DFT results

With DFT (PBEsol), we obtain for Ta4RhSn [I422] a lattice parameter along the a axis of 6.407 Å, a c of 5.224 Å, a crystallographic density D_x of 14.64 g/cm3 and a mean nearest-neighbour distance of 2.701 Å.
With r2SCAN meta-GGA, we obtain for hexagonal hafnium niobium aluminum carbide HfNb2AlC2 [P63/mmc, no. 194] a lattice parameter along the a axis of 3.162 Å, a c of 19.20 Å, a crystallographic density D_x of 8.296 g/cm3 and a mean nearest-neighbour distance of 2.316 Å.